DFT results

When the reaction SiH2Cl2* → SiH2Cl* + Cl* on Si-terminated NbSi2(10-12) precovered with 3.9 N(CH3)2 per nm² (1.53 nm² cell) is calculated with RPBE//rev-vdW-DF2 (remark: the surface itself rearranges; the barrier may be far too high, as the path may not begin at the reactant's lowest pose; the layer rearranges into a higher form than its reference, and a lower one may exist; getting through the layer probably has a higher barrier; the saddle is mainly another motion than the bond's breaking; further bonds break past the saddle), the activation barrier for the back reaction starting from separately adsorbed products is 0.91 eV.
We ran r2SCAN+rVV10//rev-vdW-DF2 on SiH2I2* → SiHI2* + H* on Co/Si-terminated CoSi(100) with 3.4 preadsorbed CH2CHCH2 per nm² (periodic surface cell of 1.17 square nanometres) (remark: the same calculation in rev-vdW-DF2 missed its lab check on clean surfaces' barriers; the layer rearranges into a higher form than its reference, and a lower one may exist; the slab's lower magnetic state isn't used) and found that its activation barrier for the back reaction starting from separately adsorbed products is 0.14 eV and its transition-state level on the energy profile, with the gas-phase reactant as zero is -1.73 eV.
When the reaction H2* + Cl* → HCl* + H* on Si-terminated PtSi(011) (axes b < a < c) precovered with 6.3 Cl per nm² (periodic surface cell of 1.58 square nanometres) is calculated with optB88-vdW//rev-vdW-DF2 (remark: the same calculation in rev-vdW-DF2 missed its lab check on clean surfaces' barriers; the surface itself rearranges), the activation barrier for the back reaction starting from separately adsorbed products is 0.76 eV.
We ran rev-vdW-DF2 on the Si2H6* → 2 SiH3* step on Mo(321) bearing an adlayer of 3.0 (CH3)3CN/nm² (periodic surface cell of 1.67 square nanometres) (remark: this method missed its lab check on clean surfaces' barriers; the layer has a lower arrangement that the search missed; the layer rearranges into a higher form than its reference, and a lower one may exist; the search may have missed a lower arrangement of the layer; the path may rise further; only an estimate, as no saddle converged; further bonds break past the saddle) and found that its activation barrier for the back reaction starting from separately adsorbed products is 3.42 eV and its transition-state level on the energy profile, with the gas-phase reactant as zero is -1.86 eV.